DFT results

Formula  Space group  Case  Theory  Remark  Result
Hf3Ti2Se7Te3  P3m1  on the lattice of Hf3Zr2Se7Te3  rev-vdW-DF2  -  density of states within about 0.4 eV of the Fermi level 0.380 states/eV per atom
Cd4Bi2O  I4/mmm  -  SevenNet-0 (machine-learned potential)  doubtful: it relaxed to a cell whose proportions differ from the given one's by over 8%  energy of formation -0.2 eV/atom
HfZr2VN4  Cm  uniaxial strain ε = -1.5% along [100]  HISS  -  largest spin moment on one atom 2.014 μB
thortveitite-type indium disilicate  -  uniaxial strain ε = +0.8% along [001]  r2SCAN meta-GGA  doubtful  hole mass (harmonic mean over directions) 2.297 m_e
C20H14N2  P-1  -  HSE06+D3  -  theoretical band gap 2.8 eV
Ca2MgNi4Al3  P-4m2  uniaxial strain ε = +1.6% along [001]  WC  doubtful  density of states within about 0.2 eV of the Fermi level 0.607 states/eV per atom
FeMn4In5  P4/mmm  -  DFT (PBEsol)  -  density 8.717 g/cm³; mean distance to the nearest neighbour 2.805 Å; lattice constant a 2.905 Å; lattice constant c 19.18 Å; mean distance from the Mn site to its 8 nearest neighbours 2.819 Å
BaRhPO6  P-31c  -  MACE-MPA-0 (machine-learned potential)  -  lowest optical phonon at the zone centre (negative if imaginary) 56.84 cm⁻¹
Mg2Ge2SbPAs2  P1  -  HSE06 hybrid DFT  -  energy of formation -0.3 eV/atom
Ni4ZnGaN2  P-6m2  -  DFT (PBEsol)  -  density of states within about 0.2 eV of the Fermi level 0.758 states/eV per atom
Ca2ReO4  I4/mmm  -  TASK  -  theoretical band gap 0.0 eV
AgCuZn4  C2/m  -1.5% biaxial strain in the (100) plane  r2SCAN+D3(BJ)  -  density of states within about 0.2 eV of the Fermi level 0.199 states/eV per atom; mean in-plane stress, positive in tension -1.787 GPa